First-principles data

amorphous SiO$_2$ surface with an OH density of 4.1 nm⁻², etch step (*O)2SiF2 + HCl(g) → (*O)SiClF2 + *OH (HCl breaking the Si-O back bond; once the site has reacted with 1 HF), initial Si site coordination: 2 F at 1.57/1.57 Å + 2 O at 1.61/1.61 Å, A$_{cell}$ = 1.45 nm²; r2SCAN+rVV10 (remark: one patch of a glass that a learned potential made; one site of one small amorphous model; the surface is metastable, as it has a lower form); ZPE(TS) − ZPE(adsorbed state): 0.06 eV; ΔZPE‡ (separated reactants → TS): 0.12 eV; zero-point energy correction to the pre-reaction adsorption energy: 0.06 eV; ΔZPE of reaction (separated reactants → product): 0.14 eV
bilayer-stepped 4H-SiC(0001), otherwise H-saturated, reaction C2H4(g) → C2H4* (addition to dangling bonds; one C atom bonds to the bare site) at a bare C atom at a step's edge, neighbouring C capped by H, 2.62 nm² simulation cell; r2SCAN+rVV10; change in activation energy on including ZPE, with the adsorbed state as the initial state: 0.00 eV; difference in zero-point energy between the transition state and the separated reactants: 0.04 eV; ΔZPE_ads before reaction: 0.03 eV; ΔZPE of reaction (separated reactants → product): 0.07 eV
otherwise chlorine-terminated Si(001) 2x1 surface, reaction Si2H6(g) → Si2H5* + H* (dissociative adsorption) at the two atoms of one dimer (bare Si and bare Si), 2.36 nm² surface cell; r2SCAN+rVV10; change in activation energy on including ZPE, with the adsorbed state as the initial state: -0.02 eV; difference in zero-point energy between the transition state and the separated reactants: 0.02 eV; ΔZPE_ads before reaction: 0.04 eV; ΔZPE of reaction (separated reactants → product): 0.07 eV
β-Si3N4(0001) with 6.0 NH2 and 6.0 NH per nm², reaction N-Hf(C5H5)(NMe2)2* + N2H4 → N-Hf(C5H5)(NMe2)(NHNH2)* + HNMe2 (co-reactant's ligand exchange; following N-H* + HfCp(NMe2)3 → N-Hf(C5H5)(NMe2)2* + HNMe2; the grafted Hf is bonded to one NH of the surface), 1.50 nm² cell; r2SCAN+rVV10; change in activation energy on including ZPE, with the adsorbed state as the initial state: -0.14 eV; difference in zero-point energy between the transition state and the separated reactants: -0.08 eV; ΔZPE_ads before reaction: 0.06 eV; zero-point energy correction to the reaction energy from the separated reactants to the separated products: -0.01 eV
bare C54-TiSi2(001), etch step HCl(g) → Cl (on 1 Ti) + H (on 1 Si and 1 Ti) (HCl breaking its H-Cl bond), 1.57 nm² surface cell; r2SCAN+rVV10 (remark: the surface is metastable, as it has a lower form); ZPE(TS) − ZPE(adsorbed state): -0.03 eV; ΔZPE‡ (separated reactants → TS): 0.01 eV; zero-point energy correction to the pre-reaction adsorption energy: 0.03 eV; ΔZPE of reaction (separated reactants → product): 0.03 eV
hydroxylated In$_2$O$_3$ (bixbyite) (111), 3.4 bridging OH/nm^2, reaction O-ZnEt* + H2O → O-Zn(OH)* + C2H6 (co-reactant's ligand exchange; following O-H* + ZnEt2 → O-ZnEt* + C2H6; the grafted Zn is bonded to one O and one OH of the surface), 1.78 nm² surface cell; r2SCAN+rVV10; change in activation energy on including ZPE, with the adsorbed state as the initial state: -0.15 eV; difference in zero-point energy between the transition state and the separated reactants: -0.02 eV; ΔZPE_ads before reaction: 0.13 eV; zero-point energy correction to the reaction energy from the separated reactants to the separated products: 0.09 eV
H-passivated Si$_{0.5}$Ge$_{0.5}$(001)-(2×1) strained to the Si lattice constant (−2.0%), reaction H* + H* → H2(g) (recombinative desorption) at the two atoms of one dimer (Ge-H and Ge-H), 2.36 nm² surface cell; r2SCAN+rVV10 (remark: one random arrangement of the alloy; other bonds change too; the surface rearranged as it relaxed); ZPVE correction to the activation barrier: -0.11 eV; difference in zero-point energy between the separated products and the reactant state (products minus reactant): -0.14 eV
hydroxylated α-Al$_2$O$_3$(0001) with 15.3 bridging OH/nm², reaction O-H* + TaCl5 → O-TaCl4* + HCl (first ligand exchange), 1.37 nm² surface cell; r2SCAN+rVV10; zero-point correction to the activation barrier (from an intermediate): -0.10 eV; difference in zero-point energy between the transition state and the separated reactants: -0.12 eV; ΔZPE_ads before reaction: -0.02 eV; zero-point energy correction to the reaction energy from the separated reactants to the separated products: -0.15 eV
clean SrO-terminated (001) surface of tetragonal SrTiO$_3$, etch step *Sr + *OH + HCl(g) → *Sr-Cl + H2O(g) (HCl turning OH into H2O, with its Cl going to Sr; once the site has reacted with 1 HCl), 1.21 nm² surface cell; r2SCAN+rVV10 (remark: the saddle covers only a later part of the step); ZPE(TS) − ZPE(adsorbed state): 0.02 eV; ΔZPE‡ (separated reactants → TS): 0.03 eV
monolayer MoS2, etch step ClF3(g) → ClF2 (near the surface, with no covalent bond to it) + F (on 1 S), where the ClF2 is held as an anion (ClF3 breaking its Cl-F bond), 1.40 nm² surface cell; r2SCAN+rVV10; ZPE(TS) − ZPE(adsorbed state): -0.03 eV; ΔZPE‡ (separated reactants → TS): -0.03 eV; zero-point energy correction to the pre-reaction adsorption energy: 0.01 eV; ΔZPE of reaction (separated reactants → product): 0.00 eV
otherwise clean GaN(11-20), reaction NH3(g) + CH3* → NH2* + CH4(g) (exchange with a surface group; the molecule's H atom bonds to the surface group's C atom, and the rest of the molecule stays on the surface) at a surface Ga atom, a neighbouring N bears H, 1.14 nm² cell; r2SCAN+rVV10 (remark: the saddle covers only part of the step); change in activation energy on including ZPE, with the adsorbed state as the initial state: -0.17 eV; difference in zero-point energy between the transition state and the separated reactants: -0.03 eV
fluorinated β-Ga$_2$O$_3$ (010) surface with an F coverage of 11.6 nm⁻², ligand transfer F* + AlCl(CH3)2 → CH3* + AlFCl(CH3), which hands CH3 to a top Ga atom (originally bonded to 3 F and 2 O), 1.37 nm² surface cell; r2SCAN+rVV10 (remark: the saddle covers only a later part of the step; the saddle may be that of another motion; the surface is metastable, as it has a lower form); zero-point energy correction to the activation barrier, measured from the initial state of the path: -0.01 eV; ΔZPE‡ (separated reactants → TS): 0.05 eV
(100) HfF$_4$, ligand transfer F* + SiCl2(CH3)2 → Cl* + SiFCl(CH3)2, which hands Cl to a top Hf atom (originally bonded to 6 F), 1.52 nm² surface cell; r2SCAN+rVV10; ZPE(TS) − ZPE(adsorbed state): 0.00 eV; ΔZPE‡ (separated reactants → TS): 0.03 eV; zero-point energy correction to the pre-reaction adsorption energy: 0.04 eV; zero-point energy correction to the reaction energy, from separated reactants to separated products: 0.01 eV
clean AlN(10$\bar{1}$0) surface, reaction GaCl3(g) → GaCl2* + Cl* (dissociative adsorption; GaCl2 goes to the N atom and Cl to the Al atom) at two bonded surface atoms (bare Al and bare N), 1.23 nm² surface cell; r2SCAN+rVV10 (remark: the saddle covers only a later part of the step; the saddle may be that of another motion); change in activation energy on including ZPE, with the adsorbed state as the initial state: 0.00 eV; difference in zero-point energy between the transition state and the separated reactants: 0.03 eV
otherwise clean Ge(001)-2×1, reaction SiH2* → SiH* + H* (decomposition of an adsorbed fragment; the group's H moves to a surface Ge atom that is two bonds from its site) bridging the two atoms of one dimer (Ge and Ge), 2.56 nm² cell; r2SCAN+rVV10; ZPVE correction to the activation barrier: -0.11 eV; difference in zero-point energy between products and reactants (products minus reactants): -0.02 eV
hydroxylated anatase TiO$_2$(001) surface with a terminal OH density of 4.7 nm⁻², reaction O-Ti(OiPr)3* + O3 → O-Ti(OiPr)2(OCMe2-OOOH)* (oxidant's insertion; following O-H* + Ti(OiPr)4 → O-Ti(OiPr)3* + iPrOH; the grafted Ti is bonded to one O and one OH of the surface), 1.28 nm² surface cell; r2SCAN+rVV10; change in activation energy on including ZPE, with the adsorbed state as the initial state: -0.13 eV; difference in zero-point energy between the transition state and the separated reactants: -0.09 eV; ΔZPE_ads before reaction: 0.05 eV; ΔZPE of reaction (separated reactants → product): 0.12 eV